Calculated properties

1. GaN(0001), with NH2 on three in four of the top Ga atoms and NH3 on the rest, after replacing 2.9 NH2 per nm² by Br, 1.05 nm² cell: r2SCAN+rVV10 (remark: a rebuilt layer, which a real surface needn't reach; the polar slab has an unscreened field) shift of the vacuum level from the unmodified surface (against the potential deep in the slab) 1.22 eV
2. fluorinated MgO(111) with a bridging-F density of 13.1 nm⁻² and a HF coverage of 6.6 nm⁻², 0.92 nm² slab cell: rev-vdW-DF2//r2SCAN+rVV10 (remark: a rebuilt layer, which a real surface needn't reach) shift of the vacuum level from the unmodified surface (against the potential deep in the slab) -0.35 eV
3. diamond(111), with one H on each top C atom, after replacing 1.1 H per nm² by F, 0.88 nm² slab cell: HSE06//r2SCAN+rVV10 (remark: r2SCAN+rVV10 missed its lab check on level shifts) shift of the vacuum level from the unmodified surface (against the potential deep in the slab) 0.35 eV
4. HBr-adsorbed GaAs(110) (surface density 6.7 HBr nm⁻², no preadsorbed species), 1.35 nm² slab cell: RPBE//r2SCAN+rVV10 (remark: a rebuilt layer, which a real surface needn't reach; r2SCAN+rVV10 missed its lab check on level shifts) shift of the vacuum level from the unmodified surface (against the potential deep in the slab) -0.31 eV
5. reconstructed hydroxylated tetragonal SrTiO3(001), SrO-terminated, with OH bridging two Sr and lattice OH, after adsorbing 6.6 HF per nm², 1.21 nm² slab cell: HSE06//r2SCAN+rVV10 (remark: a rebuilt layer, which a real surface needn't reach) shift of the vacuum level from the unmodified surface (against the potential deep in the slab) 1.40 eV
6. reconstructed clean β-Si3N4(0001) surface after adsorption of 5.3 H/nm², 1.50 nm² slab cell: RPBE//r2SCAN+rVV10 (remark: a rebuilt layer, which a real surface needn't reach) shift of the vacuum level from the unmodified surface (against the potential deep in the slab) -0.96 eV
7. clean rutile SnO2(110) surface with 1.6 H nm⁻² adsorbed, 1.29 nm² slab cell: rev-vdW-DF2//r2SCAN+rVV10 (remark: electrons probably enter the slab's conduction band, so it's sensitive to the cell and method; sensitive to the slab's thickness) shift of the vacuum level from the unmodified surface (against the potential deep in the slab) -1.43 eV
8. SiO2(0001) α-quartz slab, initially clean with siloxane termination, following replacement of oxygen by chlorine (7.0 O nm⁻², 2 Cl for each), 1.44 nm² slab cell: RPBE//r2SCAN+rVV10 (remark: a rebuilt layer, which a real surface needn't reach) shift of the vacuum level from the unmodified surface (against the potential deep in the slab) 0.14 eV
9. initially bare α-Al2O3(1-102), after replacing 8.2 O per nm² by S, 1.22 nm² slab cell: HSE06//r2SCAN+rVV10 (remark: a rebuilt layer, which a real surface needn't reach) shift of the vacuum level from the unmodified surface (against the potential deep in the slab) 2.24 eV
10. Ge(111), with one Cl on each top Ge atom, after adsorbing 1.6 Cl per nm², 1.25 nm² cell: RPBE//r2SCAN+rVV10 (remark: a rebuilt layer, which a real surface needn't reach; r2SCAN+rVV10 missed its lab check on level shifts) shift of the vacuum level from the unmodified surface (against the potential deep in the slab) 0.13 eV